lanthanum-doped wurtzite AlN (33.3% of cation sites), (0001) film, equibiaxial strain -1%, one SQS realization (Al32La16N48), single polarization domain
functional: r²SCAN
remark: not checked against measurements
e33: 0.91 C m⁻²
e31: -0.81 C m⁻²
e15: -0.83 C m⁻²
thin-film piezoelectric stress constant e31,f (clamped): -1.20 C m⁻²

HfO2 in the polar orthorhombic Pca2_1 structure with La replacing 3.12% and Gd replacing 3.12% of the cations, charge-balanced by vacancies on 1.56% of the O sites, zero external stress, one Hf30LaGdO63 SQS supercell, one domain, index 1 for the long axis and 3 for the polar axis, pointing along P relative to fluorite
functional: HSE06
remark: not checked against measurements
e33: -1.38 C m⁻²
e31: -1.74 C m⁻²
e32: -1.53 C m⁻²
e15: -0.30 C m⁻²
e24: 0.49 C m⁻²

gadolinium-doped wurtzite AlN (8.33% of cation sites), (0001) film, equibiaxial strain 0%, one SQS realization (Al44Gd4N48), single polarization domain
functional: LDA
remark: not checked against measurements
e33: 1.77 C m⁻²
e31: -0.70 C m⁻²
e15: -0.39 C m⁻²
thin-film piezoelectric stress constant e31,f (clamped): -1.36 C m⁻²

wurtzite AlN alloyed with Li and Ti at 2.08% and 4.17% of the cation sites, respectively, no applied stress, one SQS realization with cell contents Al45Ti2LiN48, uniformly poled (one domain)
functional: r2SCAN+rVV10
remark: not checked against measurements
e33: 1.62 C m⁻²
e31: -0.59 C m⁻²
e15: -0.29 C m⁻²
thin-film piezoelectric stress constant e31,f (clamped): -1.11 C m⁻²

wurtzite AlN alloyed with Zn and Ti at 8.33% and 8.33% of the cation sites, respectively, (0001) film, equibiaxial strain -1%, one SQS realization (Al40Zn4Ti4N48), single polarization domain
functional: LDA
remark: not checked against measurements
e33: 1.67 C m⁻²
e31: -0.72 C m⁻²
e15: -0.37 C m⁻²
thin-film piezoelectric stress constant e31,f (clamped): -1.32 C m⁻²

wurtzite Al0.75Sc0.25N with Zn on 8.33% of the cation sites and O on 8.33% of the anion sites, no applied stress, one SQS realization with cell contents Al32Sc12Zn4N44O4, uniformly poled (one domain)
functional: LDA
remark: not checked against measurements
e33: 2.59 C m⁻²
e31: -0.77 C m⁻²
e15: -0.30 C m⁻²
thin-film piezoelectric stress constant e31,f (clamped): -2.35 C m⁻²

polar orthorhombic (Pca21) HfO2 with Y on 18.8% of the cation sites and compensating vacancies on 4.69% of the O sites, stress-free, one quasi-random Hf26Y6O61 cell, single domain, axis 1 the long one and 3 along the polarization as counted from fluorite
functional: r2SCAN+rVV10
remark: not checked against measurements; the polar phase is strongly distorted
e33: -0.14 C m⁻²
e31: 0.58 C m⁻²
e32: -0.04 C m⁻²
e15: 0.28 C m⁻²
e24: 0.64 C m⁻²

wurtzite Al0.75Sc0.25N with Si on 8.33% of the cation sites and C on 8.33% of the anion sites, no applied stress, one SQS realization with cell contents Al32Sc12Si4C4N44, uniformly poled (one domain)
functional: HSE06
remark: not checked against measurements
e33: 2.45 C m⁻²
e31: -0.72 C m⁻²
e15: -0.23 C m⁻²
thin-film piezoelectric stress constant e31,f (clamped): -2.01 C m⁻²

polar Pca2₁ HfO2 containing Y on 6.25% of cation sites together with compensating O-site vacancies on 1.56% of O sites, (111) layer strained biaxially by -2%, random alloy modelled by a single Hf30Y2O63 SQS, no domain walls, long axis as 1 and polarization direction as 3, fluorite taken as the nonpolar reference
functional: PBEsol
remark: not checked against measurements
e33: -1.54 C m⁻²
e31: -0.91 C m⁻²
e32: -1.39 C m⁻²
e15: -0.09 C m⁻²
e24: 0.73 C m⁻²

ZrO2 (polar orthorhombic, No. 29) doped with Sc and V on 6.25% and 6.25% of the cation sites respectively, zero external stress, one Zr28Sc2V2O64 SQS supercell, one domain, index 1 for the long axis and 3 for the polar axis, pointing along P relative to fluorite
functional: r²SCAN
remark: not checked against measurements
e33: -1.80 C m⁻²
e31: -2.31 C m⁻²
e32: -2.26 C m⁻²
e15: -0.48 C m⁻²
e24: 0.69 C m⁻²

polar Pca2₁ HfO2 containing Ca on 6.25% of cation sites together with compensating O-site vacancies on 3.12% of O sites, (001) layer strained biaxially by +2%, random alloy modelled by a single Hf30Ca2O62 SQS, no domain walls, long axis as 1 and polarization direction as 3, fluorite taken as the nonpolar reference
functional: PBEsol
remark: not checked against measurements
e33: -1.75 C m⁻²
e31: -2.53 C m⁻²
e32: -1.77 C m⁻²
e15: -0.56 C m⁻²
e24: 0.35 C m⁻²

wurtzite ZnO alloyed with Na and Y at 4.17% and 4.17% of the cation sites, respectively, no applied stress, one SQS realization with cell contents Zn44Na2Y2O48, uniformly poled (one domain)
functional: HSE06
remark: not checked against measurements
e33: 1.39 C m⁻²
e31: -0.59 C m⁻²
e15: -0.42 C m⁻²
thin-film piezoelectric stress constant e31,f (clamped): -1.35 C m⁻²

wurtzite AlN:O with 12.5% anion-site substitution and 4.17% of cation sites vacant for charge compensation, σ = 0, Al46N42O6 supercell, monodomain
functional: PBEsol
remark: not checked against measurements
e33: 1.52 C m⁻²
e31: -0.79 C m⁻²
e15: -0.34 C m⁻²
thin-film piezoelectric stress constant e31,f (clamped): -1.26 C m⁻²

Sc-doped wurtzite GaN with Sc on 41.7% of cation sites, confined to alternate (0001) planes, σ = 0, Ga28Sc20N48 supercell, monodomain
functional: r²SCAN
remark: not checked against measurements
e33: 1.36 C m⁻²
e31: -0.38 C m⁻²
e15: -0.28 C m⁻²
thin-film piezoelectric stress constant e31,f (clamped): -1.06 C m⁻²

wurtzite GaN with Zn on 8.33% of the cation sites and O on 8.33% of the anion sites, no applied stress, one SQS realization with cell contents Ga44Zn4N44O4, uniformly poled (one domain)
functional: HSE06
remark: not checked against measurements
e33: 0.79 C m⁻²
e31: -0.41 C m⁻²
e15: -0.29 C m⁻²
thin-film piezoelectric stress constant e31,f (clamped): -0.61 C m⁻²

erbium-doped wurtzite AlN (41.7% of cation sites), no applied stress, one SQS realization with cell contents Al28Er20N48, uniformly poled (one domain)
functional: PBEsol
remark: not checked against measurements
e33: 2.31 C m⁻²
e31: -0.74 C m⁻²
e15: -0.34 C m⁻²
thin-film piezoelectric stress constant e31,f (clamped): -2.28 C m⁻²